{"compound": "orthorhombic Sr2Ni2Al", "space_group": "No. 71", "method": "LDA", "remark": "doubtful: it includes the strain energy of another functional's geometry", "formation energy [eV/atom]": -0.2}
{"compound": "trigonal Ta2CSeTe", "space_group": "No. 156", "method": "rev-vdW-DF2", "volume [Å³/atom]": 18}
{"compound": "trigonal BaPdPO6", "space_group": "No. 149", "method": "r²SCAN", "formation energy [eV/atom]": -1.7}
{"compound": "Rb2NiCl5", "space_group": "I4mm", "method": "PBEsol+DMFT", "largest lasting moment of a d shell in the paramagnet [μB]": 1.030, "largest instantaneous moment of a d shell [μB]": 1.388}
{"compound": "Cu4CdSn", "space_group": "C2/m", "method": "BEEF-vdW", "remark": "doubtful: it includes the strain energy of another functional's geometry", "formation energy [eV/atom]": 0.1}
{"compound": "tetragonal ZrAu5Ag2", "space_group": "No. 139", "method": "WC", "density of states within about 0.2 eV of the Fermi level [states/eV per atom]": 0.347}
{"compound": "monoclinic BaCaGeS4", "space_group": "No. 11", "system": "uniaxial strain ε = -3% along [100]", "method": "PBEsol", "volume [Å³/atom]": 24}
{"compound": "In3Al3As4Sb2", "space_group": "Cm", "method": "r²SCAN", "mean electron effective mass [m_e]": 0.07}
{"compound": "tetragonal RbAgC2", "space_group": "No. 123", "method": "PET-MAD-S 1.6+D3(BJ) (machine-learned potential)", "volume [Å³/atom]": 26}
{"compound": "monoclinic ruthenium tetroxide (RuO4)", "space_group": "No. 15", "system": "(100)-plane biaxial strain: -3%", "method": "rev-vdW-DF2", "remark": "doubtful", "hole mass (harmonic mean over directions) [m_e]": 2.432}
{"compound": "hexagonal YAuO2", "space_group": "No. 194", "method": "LDA", "volume [Å³/atom]": 16}
{"compound": "trigonal HfTaCN", "space_group": "No. 156", "method": "HSE06", "remark": "doubtful: it includes the strain energy of another functional's geometry", "formation energy [eV/atom]": -0.8}
{"compound": "tetragonal CaSrV2O6", "space_group": "No. 121", "system": "under an applied pressure of 4 GPa", "method": "r²SCAN", "volume [Å³/atom]": 11}
{"compound": "tetragonal Ta3Mo4", "space_group": "No. 139", "method": "PET-OMat-S (machine-learned potential)", "elastic constant C44 [GPa]": 60.23, "Poisson's ratio (Hill average)": 0.349, "longitudinal speed of sound in a polycrystal [km/s]": 5.006, "transverse speed of sound in a polycrystal [km/s]": 2.408, "elastic Debye temperature [K]": 315.4}
{"compound": "triclinic NaZnCdInS4", "space_group": "No. 1", "system": "P1 configuration, 80% heteroatomic pairs", "method": "r²SCAN", "mean electron effective mass [m_e]": 0.20}
{"compound": "cubic Ti3W5", "space_group": "No. 229", "method": "r²SCAN", "density of states within about 0.2 eV of the Fermi level [states/eV per atom]": 1.268}